ordered Mg₀.₂₅Zn₀.₇₅O (Cm) by DFT-r2SCAN -> volume 12 Å³ per atom
Al₃₂AsP₃₁ (Pm) by an optimally tuned hybrid (PBE-based) -> tuned share of exact exchange at short range 31.5 %, spread of the Wannier function that it's tuned on 2.82 Å²
NaRe₈Te₈Se₈Cl₃₁ (P1) by HSE06+D3 -> volume 26 Å³ per atom
K₆FeSb₅S₁₂ (C2) by r²SCAN+rVV10 -> net moment 0.0 μB per atom